Calculations on Sc3AsS2 [Immm] with r²SCAN yield a clean-limit London penetration depth (r2SCAN, with any spin-orbit correction) of 44 nm, a ξ_0 (clean limit, r2SCAN + any SOC correction) of 1039 nm, a λ⟨ω²⟩ (r2SCAN, with any SOC correction) of 242 meV², an α²F-weighted log-average phonon energy from r2SCAN, including any correction for SOC of 21.4 meV and a pair-breaking current density in the absence of defects of 4.9 MA/cm².

Calculations on Nb₃AlC₂ [#194] with r²SCAN yield a clean-limit London penetration depth (r2SCAN, with any spin-orbit correction) of 98 nm, a ξ_0 (clean limit, r2SCAN + any SOC correction) of 596 nm, a λ⟨ω²⟩ (r2SCAN, with any SOC correction) of 912 meV², an α²F-weighted log-average phonon energy from r2SCAN, including any correction for SOC of 33.4 meV and a pair-breaking current density in the absence of defects of 1.75 MA/cm².

Calculations on Sc₆SiS₅ [#12] with r²SCAN yield a clean-limit London penetration depth (r2SCAN, with any spin-orbit correction) of 50 nm, a ξ_0 (clean limit, r2SCAN + any SOC correction) of 1630 nm, a λ⟨ω²⟩ (r2SCAN, with any SOC correction) of 264 meV² and an electron-phonon-coupling-weighted log-average phonon energy of 22.9 meV.

Calculations on ZnAl [#166] with r²SCAN yield a clean-limit London penetration depth (r2SCAN, with any spin-orbit correction) of 23 nm, a ξ_0 (clean limit, r2SCAN + any SOC correction) of 2906 nm, a λ⟨ω²⟩ (r2SCAN, with any SOC correction) of 242 meV² and an electron-phonon-coupling-weighted log-average phonon energy of 17.5 meV.

With r²SCAN, we obtain for Sc₂ZrN₃ [#71] a clean-limit London penetration depth (r2SCAN, with any spin-orbit correction) of 41 nm, a ξ_0 (clean limit, r2SCAN + any SOC correction) of 3729 nm, a λ⟨ω²⟩ (r2SCAN, with any SOC correction) of 891 meV², an α²F-weighted log-average phonon energy from r2SCAN, including any correction for SOC of 44.9 meV and a pair-breaking current density in the absence of defects of 1.63 MA/cm².

With r²SCAN, we obtain for BaRh₂Zn₃ [#63] a clean-limit London penetration depth (r2SCAN, with any spin-orbit correction) of 94 nm, a ξ_0 (clean limit, r2SCAN + any SOC correction) of 1551 nm, a λ⟨ω²⟩ (r2SCAN, with any SOC correction) of 67 meV² and an electron-phonon-coupling-weighted log-average phonon energy of 9.6 meV.

With r²SCAN, we obtain for Er₃CuAl₃Si₂ [#189] a clean-limit London penetration depth (r2SCAN, with any spin-orbit correction) of 64 nm, a ξ_0 (clean limit, r2SCAN + any SOC correction) of 1755 nm, a λ⟨ω²⟩ (r2SCAN, with any SOC correction) of 264 meV² and an α²F-weighted log-average phonon energy from r2SCAN, including any correction for SOC of 20.4 meV.

Calculations on AgAl8 [I4/mmm] with r²SCAN yield a clean-limit London penetration depth (r2SCAN, with any spin-orbit correction) of 26 nm, a ξ_0 (clean limit, r2SCAN + any SOC correction) of 3701 nm, a λ⟨ω²⟩ (r2SCAN, with any SOC correction) of 307 meV² and an electron-phonon-coupling-weighted log-average phonon energy of 23.3 meV.

With r²SCAN, we obtain for BaNi8P4 [I4/m] a clean-limit London penetration depth (r2SCAN, with any spin-orbit correction) of 79 nm, a ξ_0 (clean limit, r2SCAN + any SOC correction) of 1441 nm, a λ × mean-squared phonon energy of 224 meV² and an α²F-weighted log-average phonon energy from r2SCAN, including any correction for SOC of 19.6 meV.

Calculations on Ti3ZnN [Cmcm] with r²SCAN yield a clean-limit London penetration depth (r2SCAN, with any spin-orbit correction) of 71 nm, a ξ_0 (clean limit, r2SCAN + any SOC correction) of 834 nm, a λ⟨ω²⟩ (r2SCAN, with any SOC correction) of 369 meV² and an electron-phonon-coupling-weighted log-average phonon energy of 25.1 meV.

Calculations on Sc₂Cu₂Zn₁₅ [#166] with r²SCAN yield a clean-limit London penetration depth (r2SCAN, with any spin-orbit correction) of 57 nm, a ξ_0 (clean limit, r2SCAN + any SOC correction) of 1078 nm, a λ⟨ω²⟩ (r2SCAN, with any SOC correction) of 109 meV² and an α²F-weighted log-average phonon energy from r2SCAN, including any correction for SOC of 13.1 meV.

Calculations on L12 YIn₃ with r²SCAN yield a clean-limit London penetration depth (r2SCAN, with any spin-orbit correction) of 37 nm, a ξ_0 (clean limit, r2SCAN + any SOC correction) of 826 nm, a λ × mean-squared phonon energy of 88.7 meV² and an α²F-weighted log-average phonon energy from r2SCAN, including any correction for SOC of 11.2 meV.

With r²SCAN, we obtain for Y2ZrN3 [Immm] a clean-limit London penetration depth (r2SCAN, with any spin-orbit correction) of 45 nm, a ξ_0 (clean limit, r2SCAN + any SOC correction) of 887 nm, a λ⟨ω²⟩ (r2SCAN, with any SOC correction) of 761 meV² and an α²F-weighted log-average phonon energy from r2SCAN, including any correction for SOC of 35.7 meV.

Calculations on fluorite-type cobalt disilicide [#225] with r²SCAN yield a clean-limit London penetration depth (r2SCAN, with any spin-orbit correction) of 36 nm, a ξ_0 (clean limit, r2SCAN + any SOC correction) of 1999 nm, a λ⟨ω²⟩ (r2SCAN, with any SOC correction) of 438 meV² and an α²F-weighted log-average phonon energy from r2SCAN, including any correction for SOC of 27.4 meV.

With r²SCAN, we obtain for PdGe₂ [#58] a clean-limit London penetration depth (r2SCAN, with any spin-orbit correction) of 45 nm, a ξ_0 (clean limit, r2SCAN + any SOC correction) of 1019 nm, a λ⟨ω²⟩ (r2SCAN, with any SOC correction) of 133 meV² and an electron-phonon-coupling-weighted log-average phonon energy of 14.1 meV.

With r²SCAN, we obtain for Zr₃AlO [#63] a clean-limit London penetration depth (r2SCAN, with any spin-orbit correction) of 65 nm, a ξ_0 (clean limit, r2SCAN + any SOC correction) of 885 nm, a λ⟨ω²⟩ (r2SCAN, with any SOC correction) of 277 meV², an α²F-weighted log-average phonon energy from r2SCAN, including any correction for SOC of 20.7 meV and a thermodynamic critical magnetic field at 0 K of 4 mT.

Calculations on LaYIn6 [P4/mmm] with r²SCAN yield a clean-limit London penetration depth (r2SCAN, with any spin-orbit correction) of 41 nm, a ξ_0 (clean limit, r2SCAN + any SOC correction) of 897 nm, a λ⟨ω²⟩ (r2SCAN, with any SOC correction) of 73 meV² and an α²F-weighted log-average phonon energy from r2SCAN, including any correction for SOC of 10.4 meV.

Calculations on PrSi [Pnma] with r²SCAN yield a clean-limit London penetration depth (r2SCAN, with any spin-orbit correction) of 73 nm, a ξ_0 (clean limit, r2SCAN + any SOC correction) of 1313 nm, a λ⟨ω²⟩ (r2SCAN, with any SOC correction) of 171 meV² and an α²F-weighted log-average phonon energy from r2SCAN, including any correction for SOC of 16.3 meV.

With r²SCAN, we obtain for Zr₂InN [#194] a clean-limit London penetration depth (r2SCAN, with any spin-orbit correction) of 63 nm, a ξ_0 (clean limit, r2SCAN + any SOC correction) of 963 nm, a λ⟨ω²⟩ (r2SCAN, with any SOC correction) of 359 meV², an α²F-weighted log-average phonon energy from r2SCAN, including any correction for SOC of 21.0 meV and a thermodynamic critical magnetic field at 0 K of 4 mT.

Calculations on Rh₃S₈ [#148] with r²SCAN yield a clean-limit London penetration depth (r2SCAN, with any spin-orbit correction) of 108 nm, a ξ_0 (clean limit, r2SCAN + any SOC correction) of 700 nm, a λ⟨ω²⟩ (r2SCAN, with any SOC correction) of 375 meV² and an α²F-weighted log-average phonon energy from r2SCAN, including any correction for SOC of 24.8 meV.

Calculations on SrLa₅In₆ [#71] with r²SCAN yield a clean-limit London penetration depth (r2SCAN, with any spin-orbit correction) of 76 nm, a ξ_0 (clean limit, r2SCAN + any SOC correction) of 1754 nm, a λ⟨ω²⟩ (r2SCAN, with any SOC correction) of 37 meV², an α²F-weighted log-average phonon energy from r2SCAN, including any correction for SOC of 6.3 meV and a thermodynamic critical magnetic field at 0 K of 2 mT.

Calculations on LiYCu2Ge2 [P-3m1] with r²SCAN yield a clean-limit London penetration depth (r2SCAN, with any spin-orbit correction) of 43 nm, a ξ_0 (clean limit, r2SCAN + any SOC correction) of 3032 nm, a λ⟨ω²⟩ (r2SCAN, with any SOC correction) of 127 meV² and an α²F-weighted log-average phonon energy from r2SCAN, including any correction for SOC of 14.6 meV.

With r²SCAN, we obtain for Sr₂Mg₂Zn₁₅ [#166] a clean-limit London penetration depth (r2SCAN, with any spin-orbit correction) of 50 nm, a ξ_0 (clean limit, r2SCAN + any SOC correction) of 783 nm, a λ⟨ω²⟩ (r2SCAN, with any SOC correction) of 116 meV² and an α²F-weighted log-average phonon energy from r2SCAN, including any correction for SOC of 13.2 meV.

With r²SCAN, we obtain for dibarium nitride (Ba₂N) [#166] a clean-limit London penetration depth (r2SCAN, with any spin-orbit correction) of 110 nm, a ξ_0 (clean limit, r2SCAN + any SOC correction) of 1283 nm, a λ⟨ω²⟩ (r2SCAN, with any SOC correction) of 190 meV² and an α²F-weighted log-average phonon energy from r2SCAN, including any correction for SOC of 13.4 meV.

Calculations on Zr₂AlN MAX phase with r²SCAN yield a clean-limit London penetration depth (r2SCAN, with any spin-orbit correction) of 57 nm, a ξ_0 (clean limit, r2SCAN + any SOC correction) of 1817 nm, a λ⟨ω²⟩ (r2SCAN, with any SOC correction) of 367 meV², an α²F-weighted log-average phonon energy from r2SCAN, including any correction for SOC of 24.4 meV and a thermodynamic critical magnetic field at 0 K of 2 mT.

With r²SCAN, we obtain for Zr₃NbC [#12] a clean-limit London penetration depth (r2SCAN, with any spin-orbit correction) of 99 nm, a ξ_0 (clean limit, r2SCAN + any SOC correction) of 375 nm, a λ⟨ω²⟩ (r2SCAN, with any SOC correction) of 279 meV² and an α²F-weighted log-average phonon energy from r2SCAN, including any correction for SOC of 17.3 meV.

With r²SCAN, we obtain for Ti₄Al₂CO [#164] a clean-limit London penetration depth (r2SCAN, with any spin-orbit correction) of 82 nm, an intrinsic coherence length ξ_0 of 1551 nm, a λ⟨ω²⟩ (r2SCAN, with any SOC correction) of 414 meV² and an α²F-weighted log-average phonon energy from r2SCAN, including any correction for SOC of 27.6 meV.

Calculations on LiTi₂S₄ [#12] with r²SCAN yield a clean-limit London penetration depth (r2SCAN, with any spin-orbit correction) of 80 nm, a ξ_0 (clean limit, r2SCAN + any SOC correction) of 973 nm, a λ⟨ω²⟩ (r2SCAN, with any SOC correction) of 243 meV² and an α²F-weighted log-average phonon energy from r2SCAN, including any correction for SOC of 19.4 meV.

Calculations on Ca2ScO3 [Immm] with r²SCAN yield a clean-limit London penetration depth (r2SCAN, with any spin-orbit correction) of 54 nm, a ξ_0 (clean limit, r2SCAN + any SOC correction) of 2692 nm, a λ⟨ω²⟩ (r2SCAN, with any SOC correction) of 515 meV², an α²F-weighted log-average phonon energy from r2SCAN, including any correction for SOC of 35.4 meV and a pair-breaking current density in the absence of defects of 1.27 MA/cm².

Calculations on AlB2-type ScB2 [P6/mmm] with r²SCAN yield a clean-limit London penetration depth (r2SCAN, with any spin-orbit correction) of 41 nm, a ξ_0 (clean limit, r2SCAN + any SOC correction) of 6564 nm, a λ⟨ω²⟩ (r2SCAN, with any SOC correction) of 1171 meV² and an electron-phonon-coupling-weighted log-average phonon energy of 53.6 meV.

Calculations on Ti₃C₂N [#71] with r²SCAN yield a clean-limit London penetration depth (r2SCAN, with any spin-orbit correction) of 43 nm, a ξ_0 (clean limit, r2SCAN + any SOC correction) of 1263 nm, a λ⟨ω²⟩ (r2SCAN, with any SOC correction) of 1124 meV², an α²F-weighted log-average phonon energy from r2SCAN, including any correction for SOC of 45.8 meV and a thermodynamic critical magnetic field at 0 K of 5 mT.

With r²SCAN, we obtain for LaRhGa₄ [#63] a clean-limit London penetration depth (r2SCAN, with any spin-orbit correction) of 54 nm, a ξ_0 (clean limit, r2SCAN + any SOC correction) of 1782 nm, a λ⟨ω²⟩ (r2SCAN, with any SOC correction) of 82 meV² and an α²F-weighted log-average phonon energy from r2SCAN, including any correction for SOC of 11.4 meV.